Formula  Symmetry  Case  Method  Result
monoclinic GeO4Si3Sr12  Pm  ε_[001] = -1.5%, uniaxial  r²SCAN  orientationally averaged effective hole mass (harmonic average) 0.203 mₑ; E_strained − E_unstrained 1.528 meV/atom; uniaxial stress σ (positive in tension) -1.225 GPa
trigonal PtS6SnZr  P3m1  biaxial ε_∥ = +1%, (0001) plane  MVS  electron band mass 0.70 mₑ